Relaxed structures from a DFT study of these cases:
- an N vacancy with added 2 H near the interface of SiO2 on the polar faces of Al0.25Ga0.75N
- an N vacancy near the interface of SiO2 on the polar faces of Al0.25Ga0.75N

They can include metastable forms and reference structures, such as a clean host or a free molecule. Learned potentials proposed many of the starting structures, and made any amorphous part.

A periodic cell (Al20Ga59H8N74O73Si33, charge +2, net moment 1 μB), relaxed in r2SCAN:
267
Lattice="11.4786 0 0 -0.4415 11.4701 0 0.8757 -0.6175 24.9292" pbc="T T T"
N 8.47 7.157 0.502
N 2.282 8.82 0.459
N 4.602 11.043 0.585
N 9.386 4.137 0.688
N 3.278 5.696 0.723
N 0.144 6.427 0.705
N 5.398 7.913 0.693
N 6.22 4.873 0.753
N 1.86 0.391 0.868
N 10.357 1.113 0.937
N 7.206 1.882 0.873
N 1.016 3.371 0.852
N 10.735 9.537 0.85
N 7.76 10.305 0.85
N 4.112 2.671 0.959
Ga 10.273 7.687 1.231
Ga 4.075 9.281 1.215
Ga 6.769 0.063 1.345
Ga 3.723 0.822 1.302
Ga 11.139 4.678 1.333
Ga 8.01 5.383 1.251
Ga 1.904 7.009 1.266
Ga 7.195 8.496 1.306
Al 1.032 10.042 1.28
Ga 8.996 2.371 1.399
Ga 2.768 3.954 1.422
Al 5 6.152 1.378
Al 9.467 10.832 1.428
Al 0.578 1.632 1.457
Ga 5.89 3.148 1.495
N 8.017 5.42 3.248
N 10.261 7.691 3.22
N 4.09 9.198 3.231
N 1.088 9.952 3.207
N 6.759 0.059 3.31
N 3.71 0.822 3.291
N 0.614 1.613 3.327
N 11.158 4.663 3.288
N 4.988 6.191 3.288
N 1.958 6.983 3.265
N 7.141 8.455 3.261
N 9.433 10.765 3.31
N 8.961 2.378 3.351
N 5.891 3.179 3.415
N 2.793 3.97 3.365
Ga 1.933 0.294 3.87
Ga 10.309 1.094 3.915
Ga 7.196 1.85 3.949
Ga 4.104 2.624 3.929
Ga 1.018 3.405 3.937
Ga 9.377 4.183 3.909
Al 6.301 4.948 3.916
Al 3.245 5.719 3.91
Ga 0.153 6.452 3.868
Ga 8.497 7.193 3.879
Al 5.406 7.959 3.86
Al 2.368 8.727 3.88
Ga 10.77 9.472 3.854
Ga 7.651 10.241 3.897
Ga 4.557 10.988 3.907
N 1.925 0.292 5.832
N 6.307 4.939 5.826
N 3.217 5.717 5.832
N 8.503 7.21 5.844
N 5.395 7.989 5.788
N 2.396 8.693 5.825
N 10.77 9.476 5.817
N 10.305 1.075 5.864
N 7.182 1.813 5.896
N 4.099 2.609 5.882
N 0.985 3.402 5.879
N 9.429 4.181 5.867
N 0.177 6.414 5.864
N 7.621 10.263 5.87
N 4.59 10.967 5.901
Al 6.774 0.056 6.429
Ga 3.683 0.806 6.449
Ga 8.973 2.368 6.43
Ga 2.769 3.913 6.449
Al 11.171 4.653 6.432
Al 1.914 6.944 6.434
Ga 10.283 7.704 6.431
Al 4.124 9.211 6.445
Ga 9.426 10.741 6.428
Ga 0.604 1.581 6.453
Ga 5.876 3.148 6.469
Ga 8.069 5.427 6.495
Ga 4.995 6.212 6.499
Ga 7.155 8.463 6.479
Ga 1.054 9.979 6.453
N 6.795 0.077 8.334
N 11.171 4.608 8.325
N 3.669 0.826 8.437
N 0.64 1.52 8.412
N 8.974 2.35 8.369
N 5.842 3.176 8.443
N 2.802 3.851 8.401
N 1.921 6.914 8.37
N 10.244 7.725 8.388
N 4.167 9.197 8.407
N 1.079 10.018 8.442
N 9.437 10.722 8.391
N 8.027 5.402 8.463
N 5.044 6.21 8.525
N 7.095 8.432 8.469
Ga 10.301 1.065 8.938
Ga 0.074 6.409 8.892
Ga 7.65 10.219 8.95
Ga 4.596 11.023 8.867
Al 1.947 0.304 9.035
Ga 7.202 1.883 8.971
Al 4.102 2.607 8.967
Ga 1.018 3.334 9.017
Ga 9.407 4.132 8.994
Ga 3.268 5.61 9.02
Ga 2.389 8.705 8.983
Ga 10.781 9.471 9.034
Al 6.315 4.901 9.1
Ga 8.486 7.202 9.087
Al 5.392 7.97 9.188
H 4.871 11.14 10.68
N 4.067 2.631 10.811
N 11.542 6.408 10.817
N 10.25 1.073 10.889
N 7.253 1.881 10.945
N 9.415 4.058 10.933
N 7.664 10.213 10.892
N 1.919 0.302 10.953
N 0.959 3.237 10.976
N 3.18 5.628 11.041
N 8.488 7.214 11.04
N 2.322 8.542 10.965
N 6.337 4.859 11.055
Al 1.786 6.801 11.105
N 10.813 9.5 11.05
N 5.282 8.01 11.244
Ga 6.865 0.096 11.449
Ga 9.426 10.745 11.386
Al 0.522 1.466 11.524
Al 8.997 2.337 11.473
Ga 11.184 4.614 11.501
Ga 5.806 3.042 11.574
Ga 8.154 5.384 11.638
Ga 1.159 9.986 11.574
Ga 2.717 3.805 11.665
Ga 10.294 7.681 11.717
Ga 7.179 8.484 11.735
Ga 3.652 1.009 11.768
Ga 4.998 6.064 11.753
Al 3.725 8.649 12.194
O 5.211 2.179 13.123
O 6.832 -0.138 13.213
O 11.677 0.876 13.158
H 2.706 3.635 13.184
O 11.454 5.159 13.226
H 10.497 7.796 13.233
O 2.492 9.76 13.167
O 9.315 2.147 13.307
O 8.757 5.295 13.349
O 7.487 8.909 13.495
O 5.109 5.901 13.583
H 9.286 2.938 13.915
O 8.986 11.074 13.854
Si 10.346 0.96 14.037
Si 10.152 5.305 14.149
O 3.677 7.909 14.124
Si 7.409 10.409 14.059
Si 5.287 2.483 14.708
Si 3.009 9.374 14.693
O 6.524 3.555 14.789
Si 4.268 6.435 14.835
O 4.247 10.339 14.912
O 10.114 3.914 15.028
O 2.957 5.505 15.12
O 3.832 3.019 15.187
O 10.233 6.521 15.225
O 10.706 1.501 15.503
O 5.635 1.202 15.634
O 1.173 3.414 15.583
O 6.815 10.55 15.56
Si 2.691 4.01 15.763
Si 5.749 -0.384 15.898
O 7.833 5.727 15.878
O 2.015 9.206 15.914
Si 11.119 3.037 15.965
Si 7.186 4.233 16.097
O 5.066 6.737 16.24
Si 9.051 6.758 16.301
O 8.773 8.365 16.452
O 8.181 3.146 16.75
O 11.074 9.673 16.662
O 5.94 4.441 17.112
O 2.876 4.12 17.33
Si 1.065 9.293 17.263
Si 9.597 9.469 17.335
O 4.838 10.632 17.359
O 10.662 3.227 17.508
Si 5.608 5.941 17.626
O 8.767 10.849 17.554
O 9.517 6.286 17.771
O 1.077 7.851 18.011
Si 9.119 3.091 18.079
O 1.597 10.465 18.262
O 6.953 6.427 18.439
O 4.397 5.831 18.672
O 8.951 1.682 18.819
Si 3.195 4.733 18.77
O 9.935 8.975 18.84
Si 5.467 -0.452 18.929
Si 8.59 0.114 18.896
Si 8.446 5.901 18.933
O 7.023 -0.101 19.055
O 8.608 4.281 19.064
O 4.642 0.918 19.173
O 1.9 5.559 19.249
Si 1.406 7.084 19.432
O 3.606 3.462 19.657
Si 1.817 -0.331 19.752
O 2.189 1.245 19.826
O 4.562 9.721 19.806
Si 3.679 1.898 20.046
O 2.595 7.937 20.098
Si 10.04 9.9 20.185
O 8.791 10.908 20.218
O 11.332 10.86 20.173
O 8.882 6.607 20.305
O 11.568 6.92 20.363
Si 3.36 9.19 20.776
O 2.322 10.433 20.853
Si 10.17 7.187 21.111
O 10.049 8.789 21.338
O 4.306 1.937 21.528
O 5.785 -0.237 22.058
O 3.688 8.717 22.298
Si 5.223 1.164 22.596
O 10.085 6.473 22.585
O 5.348 4.192 23.221
O 1.587 7.285 23.218
O 6.154 8.629 23.165
O 11.464 4.271 23.283
O 2.744 4.67 23.344
O 6.417 1.929 23.391
O 10.182 1.903 23.384
O 8.768 4.101 23.388
O 7.377 6.239 23.406
O 1.533 0.862 23.497
O 4.653 6.606 23.545
Ga 5.998 10.37 23.505
O 8.186 -0.571 23.569
O 8.717 8.316 23.578
Si 2.704 8.369 23.565
O 10.322 10.335 23.64
O 4.116 0.614 23.728
Ga 7.007 3.709 23.728
Ga 1.188 5.555 23.672
Si 8.93 6.729 23.696
O 1.963 9.834 23.684
Si 10.196 3.449 23.795
Si 4.192 5.062 23.845
Si 6.129 7.226 23.841
Ga 11.267 0.581 23.882
Si 2.696 -0.082 24.03
Si 8.844 9.845 24.004
H 8.043 1.236 24.776
H 1.923 2.74 24.756
H 11.559 9.014 24.758
H 5.089 2.097 24.874

A periodic cell (Al20Ga59H8N74O73Si33, charge +3), relaxed in r2SCAN:
267
Lattice="11.4786 0 0 -0.4415 11.4701 0 0.8757 -0.6175 24.9292" pbc="T T T"
N 8.467 7.153 0.496
N 2.279 8.811 0.468
N 4.596 11.037 0.598
N 9.381 4.133 0.689
N 3.274 5.689 0.72
N 0.14 6.42 0.701
N 5.393 7.906 0.697
N 6.217 4.867 0.756
N 1.859 0.388 0.88
N 10.352 1.11 0.943
N 7.199 1.873 0.885
N 1.012 3.367 0.854
N 10.729 9.529 0.85
N 7.75 10.297 0.856
N 4.107 2.663 0.975
Ga 8.007 5.38 1.242
Ga 10.268 7.679 1.22
Ga 4.072 9.273 1.21
Ga 6.762 0.053 1.348
Ga 3.719 0.815 1.308
Ga 11.133 4.674 1.324
Ga 1.898 6.999 1.257
Ga 7.192 8.485 1.298
Al 1.025 10.037 1.271
Ga 8.991 2.368 1.394
Ga 2.762 3.951 1.417
Al 4.994 6.145 1.373
Al 9.461 10.826 1.417
Al 0.572 1.63 1.455
Ga 5.887 3.144 1.496
N 8.011 5.415 3.246
N 10.254 7.682 3.216
N 4.086 9.194 3.25
N 1.079 9.946 3.205
N 6.748 0.051 3.331
N 3.704 0.815 3.319
N 0.608 1.609 3.33
N 11.152 4.656 3.285
N 4.981 6.184 3.287
N 1.951 6.973 3.261
N 7.137 8.447 3.26
N 9.425 10.757 3.305
N 8.952 2.373 3.352
N 5.886 3.174 3.423
N 2.787 3.966 3.367
Ga 10.76 9.46 3.84
Ga 1.917 0.283 3.858
Ga 10.3 1.087 3.901
Ga 7.191 1.848 3.944
Ga 4.098 2.629 3.922
Ga 1.011 3.404 3.929
Ga 9.372 4.18 3.901
Al 6.298 4.946 3.909
Al 3.239 5.714 3.905
Ga 0.145 6.445 3.86
Ga 8.494 7.186 3.874
Al 5.406 7.946 3.852
Al 2.354 8.715 3.866
Ga 7.649 10.227 3.888
Ga 4.55 10.978 3.906
N 1.904 0.281 5.839
N 6.304 4.936 5.825
N 3.211 5.713 5.833
N 8.497 7.205 5.845
N 5.396 7.973 5.784
N 2.376 8.677 5.811
N 10.76 9.463 5.807
N 10.293 1.066 5.854
N 7.176 1.81 5.901
N 4.093 2.619 5.892
N 0.98 3.399 5.877
N 9.424 4.179 5.864
N 0.166 6.407 5.861
N 7.615 10.253 5.87
N 4.576 10.961 5.994
Al 6.802 0.056 6.419
Ga 3.642 0.836 6.405
Ga 0.581 1.585 6.435
Ga 8.974 2.369 6.418
Ga 2.753 3.92 6.448
Al 11.164 4.65 6.429
Al 1.899 6.931 6.429
Ga 10.276 7.695 6.433
Al 4.098 9.155 6.412
Ga 1.037 9.955 6.438
Ga 9.425 10.731 6.414
Ga 5.88 3.153 6.457
Ga 8.067 5.424 6.493
Ga 4.99 6.199 6.498
Ga 7.152 8.453 6.479
N 11.171 4.6 8.323
N 6.791 0.067 8.373
N 0.623 1.52 8.394
N 8.968 2.347 8.354
N 5.849 3.183 8.441
N 2.795 3.853 8.41
N 1.909 6.903 8.365
N 10.238 7.716 8.396
N 4.136 9.15 8.388
N 1.062 9.99 8.43
N 9.431 10.709 8.372
N 3.644 0.842 8.493
N 8.025 5.401 8.463
N 5.038 6.203 8.533
N 7.087 8.429 8.475
Ga 4.558 10.984 8.517
Ga 10.285 1.051 8.928
Al 4.119 2.655 8.944
Ga 0.068 6.399 8.905
Al 1.881 0.273 8.972
Ga 7.209 1.894 8.956
Ga 1.007 3.329 9.021
Ga 9.407 4.127 8.993
Ga 3.255 5.619 9.028
Ga 2.36 8.677 9
Ga 10.758 9.463 9.049
Ga 7.671 10.197 8.957
Al 6.322 4.91 9.102
Ga 8.483 7.194 9.095
Al 5.389 7.96 9.193
N 10.273 1.062 10.843
N 4.115 2.638 10.835
N 11.537 6.395 10.826
N 1.927 0.259 10.918
N 7.272 1.896 10.933
N 9.42 4.064 10.917
N 7.708 10.192 10.906
N 0.977 3.222 10.984
N 3.178 5.611 11.049
N 2.319 8.513 10.995
Ga 3.682 0.863 11.149
N 6.339 4.853 11.073
N 8.482 7.216 11.051
N 10.819 9.502 11.062
H 4.953 -0.178 11.171
Al 1.774 6.773 11.158
N 5.281 8.011 11.235
Ga 7.069 0.127 11.445
Al 0.52 1.459 11.534
Al 9.059 2.352 11.532
Ga 11.175 4.598 11.529
Ga 9.483 10.775 11.513
Ga 5.852 3.043 11.56
Ga 1.154 9.949 11.602
Ga 2.707 3.796 11.694
Ga 8.178 5.376 11.664
Ga 10.293 7.67 11.734
Ga 7.173 8.468 11.75
Ga 4.991 6.062 11.76
Al 3.739 8.639 12.21
O 11.661 0.803 13.123
O 2.582 9.855 13.139
O 6.833 -0.017 13.218
O 5.387 2.019 13.249
O 9.317 2.119 13.225
H 2.792 3.622 13.2
O 11.469 5.146 13.238
H 10.513 7.835 13.24
H 6.009 1.197 13.317
O 8.787 5.364 13.355
O 7.35 8.987 13.499
O 5.095 5.927 13.587
O 8.983 11.067 13.796
Si 10.293 1.073 13.97
O 3.69 7.96 14.12
Si 7.417 10.474 14.085
Si 10.169 5.306 14.183
Si 3.046 9.441 14.691
O 6.529 3.608 14.815
Si 5.312 2.547 14.862
Si 4.268 6.468 14.85
O 4.286 10.409 14.929
O 3.831 3.075 15.126
O 2.948 5.545 15.121
O 10.168 4.04 15.178
O 10.244 6.609 15.175
O 10.727 1.532 15.451
O 1.2 3.409 15.618
O 6.831 10.652 15.576
O 5.635 1.251 15.755
Si 2.683 4.05 15.773
O 7.869 5.772 15.88
O 2.037 9.268 15.894
Si 5.758 -0.353 15.977
Si 11.123 3.042 15.984
Si 7.252 4.277 16.113
O 5.073 6.762 16.246
Si 9.094 6.81 16.287
O 8.791 8.415 16.454
O 11.099 9.705 16.67
O 8.204 3.161 16.768
O 5.983 4.475 17.111
O 2.976 4.13 17.321
Si 1.09 9.327 17.262
Si 9.622 9.507 17.347
O 4.845 10.616 17.407
O 10.695 3.149 17.55
Si 5.642 5.969 17.635
O 8.792 10.885 17.579
O 9.559 6.33 17.757
O 1.117 7.878 17.997
Si 9.146 3.093 18.099
O 1.631 10.489 18.266
O 6.992 6.462 18.429
O 4.439 5.852 18.689
Si 3.239 4.75 18.773
O 9.961 8.999 18.847
Si 8.607 0.13 18.931
O 8.914 1.707 18.869
Si 8.489 5.934 18.918
Si 5.487 -0.456 18.983
O 7.044 -0.127 19.082
O 8.655 4.318 19.055
O 4.672 0.924 19.206
O 1.927 5.572 19.209
Si 1.427 7.094 19.416
O 3.635 3.478 19.666
Si 1.839 -0.312 19.758
O 2.214 1.262 19.835
O 4.579 9.714 19.843
Si 3.7 1.915 20.062
O 2.608 7.937 20.11
Si 10.069 9.916 20.197
O 8.816 10.919 20.247
O 11.353 10.886 20.173
O 8.908 6.64 20.296
O 11.591 6.919 20.348
Si 3.361 9.19 20.793
O 2.331 10.439 20.864
Si 10.199 7.2 21.106
O 10.099 8.801 21.347
O 4.308 1.956 21.553
O 5.788 -0.225 22.061
O 3.687 8.724 22.318
Si 5.223 1.171 22.61
O 10.098 6.476 22.58
O 5.35 4.192 23.218
O 1.583 7.282 23.225
O 6.152 8.629 23.176
O 11.464 4.259 23.285
O 2.742 4.665 23.341
O 6.413 1.927 23.42
O 10.169 1.896 23.391
O 8.768 4.107 23.391
O 7.376 6.238 23.404
O 1.532 0.861 23.511
O 4.649 6.603 23.547
Ga 5.994 10.371 23.5
O 8.18 -0.569 23.582
O 8.716 8.314 23.573
Si 2.699 8.364 23.573
O 4.118 0.604 23.74
Ga 7.007 3.71 23.725
Ga 1.183 5.549 23.662
Si 8.933 6.726 23.682
O 1.954 9.827 23.709
O 10.318 10.332 23.662
Si 10.192 3.445 23.793
Si 4.189 5.057 23.838
Si 6.127 7.221 23.839
Ga 11.262 0.58 23.88
Si 2.695 -0.086 24.038
Si 8.836 9.84 24.006
H 8.032 1.225 24.787
H 1.919 2.733 24.756
H 11.553 9.006 24.757
H 5.09 2.083 24.889

A periodic cell (Al20Ga59H8N74O73Si33, net moment 1 μB), relaxed in r2SCAN:
267
Lattice="11.4786 0 0 -0.4415 11.4701 0 0.8757 -0.6175 24.9292" pbc="T T T"
N 2.271 8.861 0.427
N 8.461 7.203 0.507
N 4.592 11.083 0.564
N 9.37 4.183 0.664
N 6.211 4.921 0.723
N 3.265 5.742 0.701
N 0.127 6.469 0.682
N 5.395 7.954 0.667
N 1.848 0.439 0.845
N 7.191 1.932 0.842
N 1.004 3.421 0.824
N 10.727 9.584 0.821
N 7.755 10.347 0.825
N 10.347 1.158 0.907
N 4.099 2.724 0.929
Ga 7.997 5.426 1.245
Ga 1.889 7.053 1.245
Ga 10.264 7.735 1.22
Ga 4.064 9.32 1.192
Ga 6.762 0.112 1.319
Ga 3.714 0.875 1.281
Ga 11.123 4.723 1.316
Ga 7.184 8.54 1.296
Al 1.024 10.089 1.257
Al 0.565 1.685 1.434
Ga 8.982 2.418 1.375
Ga 2.753 4.003 1.407
Al 4.988 6.198 1.359
Al 9.46 10.879 1.406
Ga 5.875 3.199 1.473
N 7.997 5.475 3.23
N 1.943 7.04 3.237
N 10.243 7.746 3.196
N 7.122 8.51 3.239
N 4.075 9.253 3.198
N 1.072 10.011 3.176
N 6.743 0.123 3.273
N 3.694 0.887 3.26
N 0.6 1.681 3.298
N 8.943 2.442 3.318
N 2.776 4.03 3.34
N 11.141 4.72 3.263
N 4.972 6.247 3.263
N 9.419 10.824 3.278
N 5.87 3.242 3.384
Ga 1.917 0.358 3.848
Al 5.388 8.015 3.848
Ga 10.752 9.527 3.833
Ga 10.293 1.159 3.888
Ga 7.175 1.918 3.928
Ga 4.086 2.69 3.924
Ga 1.004 3.473 3.932
Ga 9.364 4.245 3.901
Al 6.281 5.005 3.911
Al 3.229 5.776 3.9
Ga 0.136 6.509 3.855
Ga 8.479 7.249 3.87
Al 2.351 8.787 3.857
Ga 7.632 10.3 3.868
Ga 4.54 11.05 3.881
N 1.901 0.369 5.797
N 10.282 1.154 5.82
N 9.416 4.261 5.848
N 6.279 5.003 5.811
N 3.197 5.781 5.809
N 0.159 6.482 5.829
N 8.48 7.271 5.822
N 5.372 8.054 5.763
N 2.374 8.767 5.787
N 10.74 9.535 5.78
N 7.593 10.33 5.816
N 7.155 1.897 5.861
N 4.074 2.687 5.865
N 0.971 3.488 5.866
N 4.569 11.042 5.852
Al 6.756 0.132 6.391
Ga 3.665 0.881 6.434
Ga 0.578 1.666 6.429
Ga 8.948 2.446 6.411
Al 11.155 4.735 6.445
Al 1.896 7.013 6.412
Ga 10.264 7.759 6.421
Al 4.105 9.289 6.422
Ga 1.021 10.053 6.42
Ga 9.395 10.818 6.379
Ga 5.844 3.221 6.492
Ga 2.754 3.988 6.483
Ga 8.037 5.49 6.499
Ga 4.968 6.278 6.509
Ga 7.136 8.535 6.465
N 6.788 0.166 8.26
N 8.95 2.447 8.325
N 11.158 4.711 8.335
N 1.9 7 8.314
N 9.393 10.812 8.308
N 3.644 0.904 8.394
N 0.609 1.626 8.364
N 2.791 3.938 8.439
N 10.221 7.771 8.364
N 7.082 8.509 8.434
N 4.143 9.289 8.356
N 1.014 10.106 8.388
N 5.799 3.253 8.462
N 7.979 5.464 8.453
N 5.009 6.286 8.512
Ga 10.265 1.145 8.903
Ga 0.095 6.507 8.948
Ga 2.35 8.791 8.918
Ga 7.626 10.313 8.925
Ga 4.596 11.119 8.855
Al 1.91 0.404 8.968
Ga 7.189 1.958 8.96
Al 4.067 2.657 9.032
Ga 0.995 3.423 9.044
Ga 9.383 4.215 9.005
Ga 10.683 9.547 8.966
Al 6.267 4.985 9.147
Ga 3.222 5.727 9.078
Ga 8.458 7.255 9.078
Al 5.368 8.053 9.158
H 5.443 -0.215 10.486
N 1.829 0.396 10.848
N 10.21 1.159 10.801
N 7.65 10.305 10.844
N 7.247 1.973 10.902
N 4.025 2.576 10.888
N 9.393 4.158 10.922
N 11.58 6.531 10.871
N 2.258 8.743 10.867
N 0.936 3.323 11.005
N 8.456 7.251 11.017
N 10.661 9.562 10.955
N 6.256 4.961 11.118
N 3.146 5.778 11.08
N 5.259 8.137 11.14
Ga 0.964 10.088 11.233
Al 1.797 7.003 11.332
Ga 6.864 0.198 11.424
Al 0.449 1.538 11.496
Al 8.987 2.424 11.515
Ga 11.158 4.712 11.525
Ga 9.368 10.875 11.47
Ga 5.779 3.089 11.587
Ga 7.147 8.561 11.64
Ga 2.712 3.893 11.741
Ga 8.116 5.434 11.697
Ga 10.233 7.757 11.721
Ga 4.929 6.242 11.862
Al 3.775 9.125 11.935
Ga 3.396 1.043 11.951
H 3.734 10.845 11.994
O 6.674 -0.312 13.12
O 11.566 0.832 13.06
O 5.442 2.142 13.12
O 9.251 2.165 13.212
H 10.452 7.915 13.229
O 11.407 5.192 13.256
H 2.87 1.116 13.387
O 8.724 5.314 13.402
O 2.846 8.735 13.381
O 7.516 8.85 13.406
O 4.959 6.297 13.698
O 8.893 11.078 13.667
Si 10.202 1.066 13.905
Si 7.356 10.346 13.954
Si 10.116 5.252 14.217
Si 5.352 2.374 14.703
O 6.465 3.524 14.999
Si 3.089 9.051 14.968
O 4.144 10.276 14.951
O 3.829 2.783 15.074
O 10.242 3.977 15.206
O 3.054 5.257 15.2
Si 4.32 6.305 15.186
O 10.158 6.531 15.246
O 10.661 1.434 15.408
O 6.792 10.429 15.469
O 5.711 1.092 15.613
O 1.249 3.203 15.62
O 3.717 7.739 15.616
Si 2.766 3.767 15.778
O 1.773 9.413 15.843
Si 5.294 10.974 15.854
Si 11.162 2.903 15.955
O 7.942 5.431 16.109
Si 7.296 3.938 16.308
O 5.353 6.089 16.435
Si 9.056 6.595 16.414
O 8.601 8.16 16.597
O 10.836 9.62 16.704
O 8.352 2.813 16.789
Si 0.89 9.354 17.2
O 3.096 3.807 17.344
Si 9.4 9.322 17.411
O 4.924 10.591 17.373
O 10.819 2.943 17.552
O 6.243 3.988 17.552
O 8.492 10.644 17.676
Si 5.785 5.503 17.895
O 9.642 6.184 17.871
O 1.004 7.931 18.005
Si 9.29 2.828 18.124
O 1.376 10.535 18.226
Si 3.166 4.579 18.743
O 7.082 6.134 18.69
Si 5.377 -0.41 18.919
O 1.886 5.548 18.902
O 4.502 5.5 18.866
O 9.822 8.84 18.905
Si 8.465 -0.012 19.025
O 9.097 1.468 18.958
Si 8.626 5.671 19.03
O 4.428 0.897 19.095
O 8.843 4.06 19.092
O 6.883 0.065 19.214
Si 1.441 7.045 19.306
Si 1.629 -0.417 19.763
O 3.258 3.384 19.803
O 4.467 9.776 19.812
O 2.054 1.118 20.019
O 2.717 7.77 19.984
Si 3.523 1.825 20.084
Si 9.925 9.776 20.229
O 11.127 10.846 20.179
O 8.586 10.662 20.329
O 9.069 6.356 20.418
O 11.714 6.833 20.394
Si 3.289 9.1 20.703
O 2.086 10.177 20.78
Si 10.314 7.077 21.153
O 10.125 8.67 21.368
O 4.32 1.904 21.485
O 5.769 -0.238 22.069
O 3.645 8.686 22.242
Si 5.233 1.179 22.578
O 10.199 6.478 22.691
O 6.153 8.651 23.133
O 5.324 4.192 23.219
O 1.541 7.334 23.222
O 6.434 1.956 23.349
O 11.493 4.243 23.27
O 2.731 4.737 23.321
O 10.155 1.922 23.374
O 8.767 4.123 23.352
O 7.406 6.272 23.389
O 1.528 0.903 23.47
O 4.681 6.622 23.515
Si 2.679 8.406 23.533
Ga 5.995 10.386 23.504
O 8.18 -0.542 23.553
O 8.725 8.348 23.553
O 10.316 10.371 23.6
O 4.112 0.674 23.72
Ga 7.003 3.741 23.702
Ga 1.156 5.593 23.653
Si 8.959 6.767 23.701
O 1.981 9.888 23.651
Si 10.189 3.472 23.775
Si 4.184 5.097 23.826
Si 6.147 7.252 23.816
Ga 11.262 0.614 23.853
Si 2.695 -0.031 24.013
Si 8.842 9.878 23.982
H 8.028 1.288 24.745
H 1.907 2.797 24.727
H 11.55 9.052 24.728
H 5.062 2.155 24.844
